Calculated properties

Crystal; System; Theory; Remark; Result
aqueous Hf(OH)₃-OHf(OH)₃ + F⁻ reaction (Hf–O cleavage, HfO₂ cluster model); 6 additional explicit H₂O, etchant at 1 mol L⁻¹, path starting with binding of the new group at the metal center; LC-ωPBE-D3(BJ)/SMD//B3LYP-D4; "this method missed its lab check; the metal has fewer neighbors than in many solids, so may react far more easily than its film; the metal may hold too few waters; ωB97M-V's barriers on metals are below measured ones; forms with a further bridge, which can be much lower, were left out"; "Gibbs energy barrier at 25 °C (largest rise from the reactants or any minimum reached first) 50.2 kJ/mol; log10 of the Eyring rate per bond in s⁻¹ (25 °C, 1 mol/L of etchant) 4.0"
Si-H cleavage, SiH(GeH₃)₂-H cluster for SiGe, OH⁻ with N(CH₃)₄⁺, aqueous; reactants plus 3 explicit H2O, preformed etchant complex conc. 1 M, associative mechanism; ωB97M-V/C-PCM//B3LYP-D4; "this method missed its lab check; rough, as its top isn't a saddle"; "Gibbs energy barrier at 25 °C (largest rise from the reactants or any minimum reached first) 56.9 kJ/mol; log10 of the Eyring rate per bond in s⁻¹ (25 °C, 1 mol/L of preassociated etchant) 2.8"
B–O scission in [B(OH)₃–OSiH₃]⁻ by HF in aqueous solution (BSG cluster model); 3 more waters included explicitly, 1 mol dm⁻³ etchant, proceeds dissociatively; DLPNO-CCSD(T)/CBS//B3LYP-D4 plus ωB97M-V/SMD solvation; this method missed its lab check; "Gibbs energy barrier at 25 °C (largest rise from the reactants or any minimum reached first) 36.0 kJ/mol; log10 of the Eyring rate per bond in s⁻¹ (25 °C, 1 mol/L of etchant) 6.5"
cleavage of the In–As bond by HF in water for the In(OH)₂(H₂O)-AsH₂ cluster model of InAs; no further explicit waters, etchant at 1 mol/L, a second alternative to the lowest path found, a path on which the metal first binds the new group; PBE0-D3(BJ)/SMD//B3LYP-D4; "this method missed its lab check; the metal has fewer neighbors than in many solids, so may react far more easily than its film; the metal may hold too few waters; ωB97M-V's barriers on metals are below measured ones"; Gibbs energy barrier at 25 °C (largest rise from the reactants or any minimum reached first) 115.2 kJ/mol
the aqueous oxidation of the Si-Si bond of SiH2F-SiH3 (a cluster model of silicon) by H2SO5; 3 further explicit waters, etchant at 1 mol/L, its parts already together, multistep oxidation; LC-ωPBE-D3(BJ)/SMD//B3LYP-D4; this method missed its lab check; "Gibbs energy barrier at 25 °C (largest rise from the reactants or any minimum reached first) 103.3 kJ/mol; log10 of the Eyring rate per bond in s⁻¹ (25 °C, 1 mol/L of preassociated etchant) -5.3"
the aqueous oxidation of the Si-Si bond of SiH2(SiH3)-SiH3 (a cluster model of silicon) by H2O2; 1 further explicit water, etchant at 1 mol/L, multistep oxidation; r2SCAN-D4/SMD//B3LYP-D4; this method missed its lab check; "Gibbs energy barrier at 25 °C (largest rise from the reactants or any minimum reached first) 132.7 kJ/mol; log10 of the Eyring rate per bond in s⁻¹ (25 °C, 1 mol/L of etchant) -10.5"
the aqueous cleavage of the Si-O bond of Si(CH3)(OH)2-OSi(OH)3 (a cluster model of a low-k organosilicate) by OH⁻ with N(CH3)4⁺; 3 further explicit waters, etchant at 1 mol/L, its parts already together, associative path; ωB97M-V/SMD//B3LYP-D4; this method missed its lab check; "Gibbs energy barrier at 25 °C (largest rise from the reactants or any minimum reached first) 64.9 kJ/mol; log10 of the Eyring rate per bond in s⁻¹ (25 °C, 1 mol/L of preassociated etchant) 1.4"
aqueous etch step in which water, assisted by NH₃, cleaves the Si-Si bond of the Si cluster model SiF₃-SiH₃; 1 M etchant, 3 more waters treated explicitly, associative channel, distinct from the lowest-lying path found; DLPNO-CCSD(T)/CBS//B3LYP-D4 plus ωB97M-V/SMD solvation; this method missed its lab check; Gibbs energy barrier at 25 °C (largest rise from the reactants or any minimum reached first) 74.8 kJ/mol
Zr–O bond cleavage in ZrF₃-OZr(OH)₃ (a cluster model of ZrO₂) by HF together with H₃O⁺ in aqueous solution; explicit solvation by 3 extra waters, 1 molar etchant in preassociated form, bond from metal to entering group formed first; PBE0-D3(BJ)/SMD//B3LYP-D4; "this method missed its lab check; the metal has fewer neighbors than in many solids, so may react far more easily than its film; the metal may hold too few waters; ωB97M-V's barriers on metals are below measured ones; forms with a further bridge, which can be much lower, were left out"; "Gibbs energy barrier at 25 °C (largest rise from the reactants or any minimum reached first) 43.5 kJ/mol; log10 of the Eyring rate per bond in s⁻¹ (25 °C, 1 mol/L of preassociated etchant) 5.2"
zinc–oxygen bond breaking in Zn(OH)(H₂O)₂–OIn(OH)₂(H₂O) on reaction with H₃PO₄ in water (cluster model of an oxide of indium, gallium, zinc or tin, for example IGZO or ITO); 3 additional explicit H₂O, etchant at 1 mol L⁻¹, path starting with binding of the new group at the metal center; LC-ωPBE-D3(BJ)/SMD//B3LYP-D4; "this method missed its lab check; a lower path may exist; the metal has fewer neighbors than in many solids, so may react far more easily than its film; the metal may hold too few waters; ωB97M-V's barriers on metals are below measured ones; forms with a further bridge, which can be much lower, were left out"; "Gibbs energy barrier at 25 °C (largest rise from the reactants or any minimum reached first) 33.2 kJ/mol; log10 of the Eyring rate per bond in s⁻¹ (25 °C, 1 mol/L of etchant) 7.0"
aqueous SiF₃-OSiH₃ + F⁻ reaction (Si–O cleavage, SiO₂ cluster model); associative pathway, 2 additional explicit waters, etchant concentration 1 mol/L; LC-ωPBE-D3(BJ)/SMD//B3LYP-D4; this method missed its lab check; "Gibbs energy barrier at 25 °C (largest rise from the reactants or any minimum reached first) 43.8 kJ/mol; log10 of the Eyring rate per bond in s⁻¹ (25 °C, 1 mol/L of etchant) 5.1"
the aqueous oxidation of the Si-Si bond of Si(SiH3)(OH)2-SiH3 (a cluster model of silicon) by HO2⁻; 2 further explicit waters, etchant at 1 mol/L, multistep oxidation; ωB97M-V/C-PCM//B3LYP-D4; this method missed its lab check; "Gibbs energy barrier at 25 °C (largest rise from the reactants or any minimum reached first) 22.9 kJ/mol; log10 of the Eyring rate per bond in s⁻¹ (25 °C, 1 mol/L of etchant) 8.8"
acid hydrolysis of the W–O bond in the WO₃ cluster model WO₂(OH)-OWO₂OH by aqueous H₃O⁺; no further explicit solvent waters, etchant at 1 M, hydrolysis pathway; PBE0-D3(BJ)/SMD//B3LYP-D4; "this method missed its lab check; rough, as its top isn't a saddle; the metal has fewer neighbors than in many solids, so may react far more easily than its film; the metal may hold too few waters; with so few waters the barrier may be far off; ωB97M-V's barriers on metals are below measured ones; forms with a further bridge, which can be much lower, were left out"; "Gibbs energy barrier at 25 °C (largest rise from the reactants or any minimum reached first) 37.2 kJ/mol; log10 of the Eyring rate per bond in s⁻¹ (25 °C, 1 mol/L of etchant) 6.3"
the aqueous cleavage of the In-O bond of In(OH)2(H2O)-OGa(OH)2(H2O) (a cluster model of an oxide of In, Ga, Zn or Sn, such as IGZO or ITO) by H3PO4; 3 further explicit waters, etchant at 1 mol/L, a path on which the metal first binds the new group; ωB97M-V/SMD//B3LYP-D4; "this method missed its lab check; the metal has fewer neighbors than in many solids, so may react far more easily than its film; the metal may hold too few waters; ωB97M-V's barriers on metals are below measured ones; forms with a further bridge, which can be much lower, were left out"; "Gibbs energy barrier at 25 °C (largest rise from the reactants or any minimum reached first) 43.6 kJ/mol; log10 of the Eyring rate per bond in s⁻¹ (25 °C, 1 mol/L of etchant) 5.1"
the aqueous cleavage of the Si-H bond of Si(SiH3)2F-H (a cluster model of silicon) by OH⁻ with N(CH3)4⁺; 3 further explicit waters, etchant at 1 mol/L, its parts already together, associative path; r2SCAN-D4/SMD//B3LYP-D4; this method missed its lab check; "Gibbs energy barrier at 25 °C (largest rise from the reactants or any minimum reached first) 30.7 kJ/mol; log10 of the Eyring rate per bond in s⁻¹ (25 °C, 1 mol/L of preassociated etchant) 7.4"
the aqueous cleavage of the Ge-Si bond of GeH(OH)2-SiH3 (a cluster model of SiGe) by OH⁻ with N(CH3)4⁺; 3 further explicit waters, etchant at 1 mol/L, its parts already together, associative path; PBE0-D3(BJ)/SMD//B3LYP-D4; "this method missed its lab check; ωB97M-V's barriers for Ge and SiGe are far above those from measured etch rates"; "Gibbs energy barrier at 25 °C (largest rise from the reactants or any minimum reached first) 73.0 kJ/mol; log10 of the Eyring rate per bond in s⁻¹ (25 °C, 1 mol/L of preassociated etchant) 0.0"
the aqueous oxidation of the Ge-Si bond of GeH(GeH3)(SiH3)-SiH3 (a cluster model of SiGe) by H2O2; 3 further explicit waters, etchant at 1 mol/L, an alternative to the lowest path found, multistep oxidation; ωB97M-V/SMD//B3LYP-D4; "this method missed its lab check; ωB97M-V's barriers for Ge and SiGe are far above those from measured etch rates"; Gibbs energy barrier at 25 °C (largest rise from the reactants or any minimum reached first) 134.2 kJ/mol
Si-Si bond-breaking attack of OH⁻(aq) on the SiH(SiH₃)₂-SiH₃ cluster model of silicon; with 1 more explicit water and 1 M etchant, adduct-forming associative path; ωB97M-V/SMD//B3LYP-D4; "this method missed its lab check; with so few waters the barrier may be far off"; "Gibbs energy barrier at 25 °C (largest rise from the reactants or any minimum reached first) 32.1 kJ/mol; log10 of the Eyring rate per bond in s⁻¹ (25 °C, 1 mol/L of etchant) 7.2; log10 of the second-order Eyring rate constant per bond in L mol⁻¹ s⁻¹ (25 °C, dilute limit) 7.2"
neutral hydrolysis in water of the Ge–O bond in the Ge silicate cluster model GeF₃–OSi(OH)₃; in neat water with 3 additional explicit waters, associative route; ωB97M-V/C-PCM//B3LYP-D4; this method missed its lab check; "Gibbs energy barrier at 25 °C (largest rise from the reactants or any minimum reached first) 55.7 kJ/mol; log10 of the Eyring rate per bond in s⁻¹ (25 °C, in pure water) 3.0"
Sc–O bond cleavage in ScCl₂(H₂O)-OSc(OH)₂(H₂O) (a cluster model of Sc₂O₃) by H₂O₂ in aqueous solution with the reagent's O–O bond left intact; 1 M etchant, 3 extra explicit solvent waters, competing path to the lowest found, bond from metal to incoming group forms first; LC-ωPBE-D3(BJ)/SMD//B3LYP-D4; "this method missed its lab check; the metal has fewer neighbors than in many solids, so may react far more easily than its film; the metal may hold too few waters; ωB97M-V's barriers on metals are below measured ones; forms with a further bridge, which can be much lower, were left out"; Gibbs energy barrier at 25 °C (largest rise from the reactants or any minimum reached first) 51.4 kJ/mol
the aqueous oxidation of the Si-Si bond of SiH3-SiH3 (a cluster model of silicon) by HO2⁻; 4 further explicit waters, etchant at 1 mol/L, multistep oxidation; ωB97M-V/SMD//B3LYP-D4; this method missed its lab check; "Gibbs energy barrier at 25 °C (largest rise from the reactants or any minimum reached first) 59.4 kJ/mol; log10 of the Eyring rate per bond in s⁻¹ (25 °C, 1 mol/L of etchant) 2.4; log10 of the second-order Eyring rate constant per bond in L mol⁻¹ s⁻¹ (25 °C, dilute limit) 2.4"
Ti-O bond-breaking step in the wet etch of TiF₃-OSi(OH)₃ (cluster model of Ti silicate) by aqueous H₂O₂ (O-O bond retained); 3 additional explicit H₂O, etchant at 1 mol L⁻¹, path starting with binding of the new group at the metal center; r2SCAN-D4/SMD//B3LYP-D4; "this method missed its lab check; the metal has fewer neighbors than in many solids, so may react far more easily than its film; the metal may hold too few waters; ωB97M-V's barriers on metals are below measured ones; forms with a further bridge, which can be much lower, were left out"; "Gibbs energy barrier at 25 °C (largest rise from the reactants or any minimum reached first) 28.1 kJ/mol; log10 of the Eyring rate per bond in s⁻¹ (25 °C, 1 mol/L of etchant) 7.9"
hydrolytic cleavage of the germanium–oxygen bond of the SiGe model compound GeH(SiH₃)₂-OH by H2O in an aqueous medium; in neat water with 3 additional explicit waters, associative route; ωB97M-V/SMD//B3LYP-D4; this method missed its lab check; "Gibbs energy barrier at 25 °C (largest rise from the reactants or any minimum reached first) 103.4 kJ/mol; log10 of the Eyring rate per bond in s⁻¹ (25 °C, in pure water) -5.3"
Si-Si bond oxidation of SiH(OSiH₃)₂-SiH₃ (cluster model of silicon's native oxide) by H₂O₂ with HF in aqueous solution; 1 mol dm⁻³ preassociated etchant, 3 further water molecules treated explicitly, oxidation in one elementary step; ωB97M-V/C-PCM//B3LYP-D4; this method missed its lab check; "Gibbs energy barrier at 25 °C (largest rise from the reactants or any minimum reached first) 122.7 kJ/mol; log10 of the Eyring rate per bond in s⁻¹ (25 °C, 1 mol/L of preassociated etchant) -8.7"
the aqueous oxidation of the Si-H bond of SiH2(NH2)-H (a cluster model of hydrogen-rich nitride or polysilazane) by HO2⁻; 3 further explicit waters, etchant at 1 mol/L, multistep oxidation; LC-ωPBE-D3(BJ)/SMD//B3LYP-D4; "this method missed its lab check; probably overstates the barrier, as another protonated group would leave first"; "Gibbs energy barrier at 25 °C (largest rise from the reactants or any minimum reached first) 96.2 kJ/mol; log10 of the Eyring rate per bond in s⁻¹ (25 °C, 1 mol/L of etchant) -4.1"
Ga-O bond breaking by HF₂⁻(aq) in Ga₂O₃ modeled as a GaCl₂(H₂O)-OGa(OH)₂(H₂O) cluster; 3 additional explicit H₂O, etchant at 1 mol L⁻¹, path starting with binding of the new group at the metal center; r2SCAN-D4/SMD//B3LYP-D4; "this method missed its lab check; another path, with a much lower barrier, may be taken instead; the metal has fewer neighbors than in many solids, so may react far more easily than its film; the metal may hold too few waters; ωB97M-V's barriers on metals are below measured ones; forms with a further bridge, which can be much lower, were left out"; "Gibbs energy barrier at 25 °C (largest rise from the reactants or any minimum reached first) 27.3 kJ/mol; log10 of the Eyring rate per bond in s⁻¹ (25 °C, 1 mol/L of etchant) 8.0"
Si–N bond cleavage in Si(NHSiH₃)F₂-NHSiH₃ (a silicon nitride cluster model) by HF₂⁻ with NH₄⁺ in aqueous solution; reactants plus 3 explicit H2O, preformed etchant complex conc. 1 M, associative mechanism; r2SCAN-D4/SMD//B3LYP-D4; "this method missed its lab check; ωB97M-V's Si-N barriers are far below those from measured etch rates"; "Gibbs energy barrier at 25 °C (largest rise from the reactants or any minimum reached first) 31.7 kJ/mol; log10 of the Eyring rate per bond in s⁻¹ (25 °C, 1 mol/L of preassociated etchant) 7.2"
aqueous cleavage of the Si-Br bond of Si(SiH3)3-Br (a cluster model of silicon after a halogen's etch) by HO2⁻ (keeping its O-O bond); 1 M etchant, 3 more waters treated explicitly, associative channel, distinct from the lowest-lying path found; PBE0-D3(BJ)/SMD//B3LYP-D4; "this method missed its lab check; rough, as a constrained structure stands in for a saddle"; Gibbs energy barrier at 25 °C (largest rise from the reactants or any minimum reached first) 27.7 kJ/mol
the aqueous cleavage of the Si-H bond of Si-H on the dimer of a nine-atom cage cut from Si(100) and capped with H (a cluster model of silicon) by acid hydrolysis with H3O⁺; 3 further explicit waters, etchant at 1 mol/L, direct path with no adduct; ωB97M-V/SMD//B3LYP-D4; "this method missed its lab check; probably too high, as the hydronium must stay beside the bond"; "Gibbs energy barrier at 25 °C (largest rise from the reactants or any minimum reached first) 175.3 kJ/mol; log10 of the Eyring rate per bond in s⁻¹ (25 °C, 1 mol/L of etchant) -17.9; log10 of the second-order Eyring rate constant per bond in L mol⁻¹ s⁻¹ (25 °C, dilute limit) -17.9"
cleavage of the Ti–O bond by H₃PO₄ in water for the TiF₃-OTi(OH)₃ cluster model of TiO₂; 3 additional explicit H₂O, etchant at 1 mol L⁻¹, path starting with binding of the new group at the metal center; LC-ωPBE-D3(BJ)/SMD//B3LYP-D4; "this method missed its lab check; the metal has fewer neighbors than in many solids, so may react far more easily than its film; the metal may hold too few waters; ωB97M-V's barriers on metals are below measured ones; forms with a further bridge, which can be much lower, were left out"; "Gibbs energy barrier at 25 °C (largest rise from the reactants or any minimum reached first) 49.0 kJ/mol; log10 of the Eyring rate per bond in s⁻¹ (25 °C, 1 mol/L of etchant) 4.2"
attack of aqueous HF₂⁻, accompanied by NH₄⁺, that breaks the Ge–Ge bond of the Ge cluster model Ge(GeH₃)₂(OH)-GeH₃; 3 extra explicit H2O, [preassociated etchant] = 1 M, associative alternative to the lowest-energy path found; LC-ωPBE-D3(BJ)/SMD//B3LYP-D4; "this method missed its lab check; rough, as a constrained structure stands in for a saddle; ωB97M-V's barriers for Ge and SiGe are far above those from measured etch rates"; Gibbs energy barrier at 25 °C (largest rise from the reactants or any minimum reached first) 155.9 kJ/mol
solution-phase Si-Si bond oxidation of SiH(SiH₃)₂-SiH₃ (Si cluster model, oxidizer: H₂O₂, solvent: water); 1 further explicit water, etchant at 1 mol/L, an alternative to the lowest path found, one-step oxidation; DLPNO-CCSD(T)/CBS//B3LYP-D4 plus ωB97M-V/SMD solvation; this method missed its lab check; Gibbs energy barrier at 25 °C (largest rise from the reactants or any minimum reached first) 159.7 kJ/mol